Computed values

Q: What does LDA give for Cs4Au2PBi in Amm2?
A: The orientationally averaged effective hole mass (harmonic average) is 0.792 m0.

Task: estimate the r2SCAN-L result for Au2Al2GeO6 in C2/m (remark: doubtful).
Answer: orientationally averaged effective hole mass (harmonic average) 1.832 m0

Task: estimate the revTPSS result for SrGaBO4 in Pnma.
Answer: orientationally averaged effective hole mass (harmonic average) 1.905 m0

Q: What does PBEsol give for KAgHgS2 in C2/m (+1.5% biaxial strain in the (010) plane) (remark: doubtful)?
A: The orientationally averaged effective hole mass (harmonic average) is 0.214 m0.

Q: What does HSE06 give for Li10SiP2Se12 in P42mc (uniaxial strain ∥ [100]: +1%, transverse dimensions constant) (remark: doubtful)?
A: The orientationally averaged effective hole mass (harmonic average) is 2.882 m0.

Q: What does PBEsol give for Pb3CdS4 (lead cadmium sulfide) in R-3m?
A: The orientationally averaged effective hole mass (harmonic average) is 0.284 m0, the polycrystalline shear modulus in the Voigt-Reuss-Hill approximation is 26.49 GPa, the Young's modulus (Voigt–Reuss–Hill average) is 70.02 GPa, the elastic stiffness constant C11 is 96.19 GPa and the elastic stiffness constant C12 is 49.53 GPa.

Task: estimate the mBJ result for MgCd3Se4 (magnesium cadmium selenide) in R3m.
Answer: orientationally averaged effective hole mass (harmonic average) 0.483 m0

Q: What does PBEsol+D3 give for C8H14O4 in P1 (at 1.5 GPa) (remark: doubtful)?
A: The orientationally averaged effective hole mass (harmonic average) is 3.220 m0.

Q: What does r2SCAN-L give for CdZn3O4 (cadmium zinc oxide) in P-4m2?
A: The orientationally averaged effective hole mass (harmonic average) is 0.270 m0.

Task: estimate the PBEsol result for murdochite-type Mg6MnO8 (remark: doubtful).
Answer: orientationally averaged effective hole mass (harmonic average) 5.639 m0

Task: estimate the r²SCAN result for Rb2TiWN4 (rubidium titanium tungsten nitride) in I-4 (under biaxial strain of +2% in the (001) plane).
Answer: orientationally averaged effective hole mass (harmonic average) 0.720 m0, strain energy per atom 4.329 meV atom⁻¹ and average in-plane stress (tensile positive) 1.815 GPa

Task: estimate the rVV10 result for COSe in R3m (at 1 GPa).
Answer: orientationally averaged effective hole mass (harmonic average) 1.888 m0

Q: What does optB88-vdW give for BaClI in C2/m (remark: doubtful)?
A: The orientationally averaged effective hole mass (harmonic average) is 1.605 m0.

Task: estimate the r²SCAN result for ScAgHfSe4 (scandium silver hafnium selenide) in Imma.
Answer: orientationally averaged effective hole mass (harmonic average) 0.312 m0

Task: estimate the PBEsol result for BaSbO3 in C2/m (+2.25% [001] uniaxial strain) (remark: doubtful).
Answer: orientationally averaged effective hole mass (harmonic average) 0.643 m0

Task: estimate the r²SCAN result for Ba2HgP2 in Cmc21.
Answer: orientationally averaged effective hole mass (harmonic average) 0.312 m0

Task: estimate the r²SCAN result for C14H18Br2At2N2 in P-1 (remark: doubtful).
Answer: orientationally averaged effective hole mass (harmonic average) 3.726 m0

Task: estimate the r2SCAN+rVV10 result for FrTlMnF5 in Pmmm (remark: doubtful).
Answer: orientationally averaged effective hole mass (harmonic average) 2.620 m0

Task: estimate the r²SCAN result for CuCNTe in P63mc.
Answer: orientationally averaged effective hole mass (harmonic average) 0.378 m0 and median optical excitation energy 4.865 eV

Q: What does HSE06 give for strontium molybdate (SrMoO4) in I41/amd (remark: doubtful: two programs disagree under PBEsol)?
A: The orientationally averaged effective hole mass (harmonic average) is 9.317 m0.

Q: What does PBEsol give for Mg2ScSbO6 in R3?
A: The orientationally averaged effective hole mass (harmonic average) is 2.581 m0, the polycrystalline shear modulus in the Voigt-Reuss-Hill approximation is 92.20 GPa, the Young's modulus (Voigt–Reuss–Hill average) is 233.5 GPa, the elastic stiffness constant C11 is 296.3 GPa and the elastic stiffness constant C12 is 118.2 GPa.

Task: estimate the SCAN result for As2S2Se in R-3m.
Answer: orientationally averaged effective hole mass (harmonic average) 0.464 m0

Q: What does GLLB-SC give for calcite-type indium borate (-2% [1-100] uniaxial strain)?
A: The orientationally averaged effective hole mass (harmonic average) is 1.595 m0.

Q: What does PBEsol give for lead zirconate (PbZrO3) in Amm2 (+1.5% [001] uniaxial strain)?
A: The orientationally averaged effective hole mass (harmonic average) is 0.585 m0, the strain energy per atom is 1.345 meV atom⁻¹ and the uniaxial stress σ (positive in tension) is 1.971 GPa.